First-principles data

compound & functional & length of the first reactant's ruthenium–fluorine bond undergoing reaction [angstrom] & Mayer bond order of the reacting Ru-F bond in the first reactant & Hirshfeld charge q_Ru in reactant 1 [e] & d(H–O) of the reacting bond in the second reactant [angstrom] & BO_Mayer(H–O) of the reacting bond in reactant 2 \\
\hline
reaction of RuOF4 with H2O2 to form RuO(OOH)F3 and HF in the gas phase & ωB97X-D3(BJ) & 1.83 & 0.83 & 1.00 & 0.97 & 0.98 \\